Computed values

We ran r²SCAN on a Zr$_{0.8}$Sc$_{0.2}$O$_{1.9}$/GaN gate stack (remark: a learned potential made the glass) and found that its insulator density is 4.965 g/cm³ and its insulator's optical permittivity is 4.429.
When amorphous Ti0.6Si0.4O2 on SiGe is calculated with r²SCAN (remark: a learned potential made the glass; this method failed its lab check), the insulator density is 2.701 g/cm³ and the insulator's optical permittivity is 3.243.
We ran r²SCAN on a Ca$_{0.6}$La$_{0.4}$O$_{1.2}$/Si gate stack (remark: a learned potential made the glass; this method failed its lab check) and found that its insulator density is 4.189 g/cm³ and its insulator's optical permittivity is 3.529.
We ran r²SCAN on amorphous Mg0.7Y0.3O0.84N0.21 on 4H-SiC (remark: a learned potential made the glass) and found that its insulator density is 3.707 g/cm³ and its insulator's optical permittivity is 3.744.
When a Zr$_{0.6}$Hf$_{0.4}$O$_2$/GaP gate stack is calculated with r²SCAN (remark: a learned potential made the glass; this method failed its lab check), the insulator density is 6.857 g/cm³ and the insulator's optical permittivity is 4.459.
When a Zr$_{0.8}$Hf$_{0.2}$O$_2$/SiGe gate stack is calculated with r²SCAN (remark: a learned potential made the glass; this method failed its lab check), the insulator density is 6.106 g/cm³ and the insulator's optical permittivity is 4.510.
When an Al$_{0.6}$Mg$_{0.4}$O$_{1.3}$/SiGe gate stack is calculated with r²SCAN (remark: a learned potential made the glass; this method failed its lab check), the insulator density is 2.862 g/cm³ and the insulator's optical permittivity is 2.675.
We ran r²SCAN on a Pr$_{0.5}$Si$_{0.5}$O$_{1.07}$N$_{0.46}$/GaN gate stack (remark: a learned potential made the glass) and found that its insulator density is 4.912 g/cm³ and its insulator's optical permittivity is 3.836.
We ran r²SCAN on a Zr$_{0.7}$Al$_{0.3}$O$_{1.59}$N$_{0.18}$/GaN gate stack (remark: a learned potential made the glass) and found that its insulator density is 4.695 g/cm³ and its insulator's optical permittivity is 4.314.
When a La$_{0.8}$Al$_{0.2}$O$_{1.5}$/4H-SiC gate stack is calculated with r²SCAN (remark: a learned potential made the glass), the insulator density is 5.614 g/cm³ and the insulator's optical permittivity is 3.909.
We ran r²SCAN on amorphous B0.6Ta0.4O1.9 on monolayer MoSe2 (remark: a learned potential made the glass; this method failed its lab check) and found that its insulator density is 4.281 g/cm³ and its insulator's optical permittivity is 2.887.
When amorphous Tm0.7La0.3O1.29N0.14 on GaN is calculated with r²SCAN (remark: a learned potential made the glass), the insulator density is 7.874 g/cm³ and the insulator's optical permittivity is 4.127.
We ran r²SCAN on amorphous Ta0.6Hf0.4O2.3 on Ge7Sn (remark: a learned potential made the glass; this method failed its lab check) and found that its insulator density is 7.550 g/cm³ and its insulator's optical permittivity is 4.013.
We ran r²SCAN on amorphous Ta0.7Ti0.3O2.35 on 4H-SiC (remark: a learned potential made the glass) and found that its insulator density is 5.950 g/cm³ and its insulator's optical permittivity is 4.179.
When a Ta$_{0.6}$Nb$_{0.4}$O$_{2.5}$/Si$_3$Ge gate stack is calculated with r²SCAN (remark: a learned potential made the glass; this method failed its lab check), the insulator density is 5.478 g/cm³ and the insulator's optical permittivity is 3.893.
When a Ga$_{0.6}$Y$_{0.4}$O$_{0.91}$N$_{0.39}$/InGaAs$_2$ gate stack is calculated with r²SCAN (remark: a learned potential made the glass; this method failed its lab check), the insulator density is 5.077 g/cm³ and the insulator's optical permittivity is 4.200.
We ran r²SCAN on a La$_{0.8}$Si$_{0.2}$O$_{0.97}$N$_{0.42}$/Si gate stack (remark: a learned potential made the glass; this method failed its lab check) and found that its insulator density is 5.677 g/cm³ and its insulator's optical permittivity is 4.624.
When an Y$_2$Zn$_2$O$_5$/4H-SiC gate stack is calculated with r²SCAN (remark: a learned potential made the glass), the insulator density is 5.144 g/cm³ and the insulator's optical permittivity is 3.824.
When an Al$_{0.5}$Hf$_{0.5}$O$_{1.5}$N$_{0.17}$/Si gate stack is calculated with r²SCAN (remark: a learned potential made the glass; this method failed its lab check), the insulator density is 6.534 g/cm³ and the insulator's optical permittivity is 3.666.
We ran r²SCAN on a Sc$_{0.7}$Zr$_{0.3}$ON$_{0.43}$/Ge gate stack (remark: a learned potential made the glass; this method failed its lab check) and found that its insulator density is 4.227 g/cm³ and its insulator's optical permittivity is 5.206.
When a Mg$_{0.6}$Al$_{0.4}$O$_{0.73}$N$_{0.31}$/GaN gate stack is calculated with r²SCAN (remark: a learned potential made the glass), the insulator density is 2.856 g/cm³ and the insulator's optical permittivity is 3.267.
We ran r²SCAN on an Al$_2$Ti$_2$O$_7$/single-layer WS$_2$ gate stack (remark: a learned potential made the glass; this method failed its lab check) and found that its insulator density is 3.139 g/cm³ and its insulator's optical permittivity is 3.646.
When a Si$_3$N$_4$/4H-SiC gate stack is calculated with r²SCAN (remark: a learned potential made the glass), the insulator density is 2.773 g/cm³ and the insulator's optical permittivity is 3.871.
When a B$_{0.9}$P$_{0.1}$O$_{1.6}$/Si gate stack is calculated with r²SCAN (remark: a learned potential made the glass; this method failed its lab check), the insulator density is 1.589 g/cm³ and the insulator's optical permittivity is 1.922.